- ordered GeS1.5Se0.5, 2D slab: DFT-LDA (remark: doubtful: the gap is so narrow that the bands may be crossed or inverted) calculated band gap 0.0 eV
- Ag8Ge(100) surface (space group I4/mmm), slab thickness = 12.9 Å: r2SCAN meta-GGA density of states within about 0.2 eV of the Fermi level 0.274 states/eV per atom
- CaWO4 (space group C2/c), Ti substituting for W, 1 in 4: r2SCAN meta-GGA net spin moment of the cell 2 μB, largest spin moment on one atom 0.687 μB
- LaPdNiSb2 (space group P4/nmm), (100) surface, 4.6 Å film: r2SCAN meta-GGA (remark: doubtful) work function 4.2 eV
- Ca2Pt3Sn (space group R-3m), substitutional Fe on the Pt site, on 1 of 12 sublattice sites: r2SCAN meta-GGA density of states within about 0.4 eV of the Fermi level 0.453 states/eV per atom, spin polarisation near the Fermi level -8.67 %, net spin moment of the cell 2.773 μB, largest spin moment on one atom 2.987 μB
- Ga2NbV2, film with its surfaces parallel to the (001) planes, approximately 10 Å in thickness, {110}-oriented in the parent tetragonal frame, titanium in place of the outermost vanadium: DFT (PBEsol) density of states within about 0.2 eV of the Fermi level 1.042 states/eV per atom, spin polarisation near the Fermi level 1.73 %, largest spin moment on one atom 0.149 μB
- Hf2O8TiW(010) surface (space group Immm), slab thickness = 10.0 Å: r2SCAN meta-GGA (remark: doubtful) spin polarisation near the Fermi level 96.44 %, largest spin moment on one atom 1.105 μB
- Mo2Mn3Fe (space group R-3m): DFT (PBEsol) spin polarisation near the Fermi level -0.45 %, largest spin moment on one atom 0.384 μB
- Co3NiTi2 (space group R-3m), substitutional Mo on the Ti site, on 1 of 8 sublattice sites: HSE06 hybrid DFT (remark: doubtful: it includes the strain energy of another functional's geometry) substitution energy -8.8 eV
- S5Sc6(110) surface (space group C2/m), slab thickness = 10.3 Å: r2SCAN+D3(BJ) surface energy 1.5 J/m²
- ordered GeS0.5Te0.5 (space group Pmc2_1), 2D slab, 4L: DFT-LDA (remark: doubtful) ionization potential 4.2 eV
- AuPt3Zn4(110) surface (space group P4/mmm), slab thickness = 8.1 Å: r2SCAN+SOC (remark: doubtful: it includes the strain energy of another functional's geometry) surface energy 1.6 J/m²
- Al2AuCaPt (space group P4/nmm), neutral Al monovacancy (5-fold site), supercell size: 30 atoms, reference: pure elements: HSE06 hybrid DFT (remark: doubtful: it includes the strain energy of another functional's geometry) defect formation energy 1.3 eV
- BaClO3V (space group Pnma), substitutional Se on the Cl site, on 1 of 8 sublattice sites: DFT (PBEsol) net spin moment of the cell 1 μB, largest spin moment on one atom 0.638 μB
- Cl2N2O4PdRb2 (space group Cmce): HISS calculated smallest direct gap 4.450 eV
- FeNb2NiSn2 (space group I-42d): MACE-MPA-0 (machine-learned potential) volume 18 Å³ per atom
- Ba3MnN3(0001) surface (space group P6_3/m), slab thickness = 13.6 Å: r2SCAN+rVV10 density of states within about 0.2 eV of the Fermi level 0.332 states/eV per atom, spin polarisation near the Fermi level 90.38 %, largest spin moment on one atom 1.298 μB
- double perovskite CoLa2O6Pt, substitutional Bi on the Co site, on 1 of 4 sublattice sites: HSE06 hybrid DFT (remark: doubtful: the run may have ended in a false, metastable or unconverged electronic or spin state) calculated widest gap near the Fermi level 1.576 eV, calculated gap between filled and empty levels 0.000 eV
- LiNbO3-type O3SnZn (space group R3c): DFT (PBEsol) energy of formation -1.6 eV per atom
- zinc-blende CdS, substitutional Te on the Cd site, on 1 of 16 sublattice sites: DFT (PBEsol) substitution energy 2.7 eV
- AgAu(001) surface (space group Pmma), slab thickness = 10.0 Å: DFT-LDA density of states within about 0.2 eV of the Fermi level 0.297 states/eV per atom
- MgSSe5Zn5 (space group Cm), neutral Se monovacancy (site 2 of 5), simulation box of 36 atoms: r2SCAN meta-GGA mean outward shift of the defect site's first shell of neighbours -0.310 Å, largest shift of a host atom 0.695 Å
- Ca2Ge4NiPt3 (space group P-4m2), neutral Pt monovacancy (4-fold site), supercell size: 30 atoms, reference: pure elements: HSE06 hybrid DFT (remark: doubtful: it includes the strain energy of another functional's geometry) defect formation energy 1.7 eV
- ilmenite-type GeO3Zn: DFT-LDA (remark: doubtful: it includes the strain energy of another functional's geometry) energy of formation -1.9 eV per atom